Simulation summary

Calculations on the reaction HCOOH* + F* → HCOO* + HF* on Ru(0001) with harmonic transition-state theory on RPBE//rev-vdW-DF2 (remark: a lower minimum lies just before the saddle) yield a log10 of the forward rate constant in s⁻¹ at 200 °C, per site at unit coverages of 13.0, a log10 of the forward rate constant in s⁻¹ at 300 °C, per site at unit coverages of 13.0 and a log10 of the forward rate constant in s⁻¹ at 400 °C, per site at unit coverages of 12.9.

With harmonic transition-state theory on r2SCAN+rVV10//rev-vdW-DF2, we obtain for the H-transfer step from adsorbed BH2Br to the Mo(110) surface, BH2Br* → BHBr* + H* (remark: the same calculation in rev-vdW-DF2 missed its lab check on barriers) a log10 of the forward rate constant in s⁻¹ at 200 °C of 8.7, a log10 of the forward rate constant in s⁻¹ at 300 °C of 9.6, a log10 of the forward rate constant in s⁻¹ at 400 °C of 10.2, a log10(k_rev/s⁻¹) at 300 °C, per site at unit coverages of 7.7 and a reactive sticking coefficient at 300 °C (log10) of 0.0.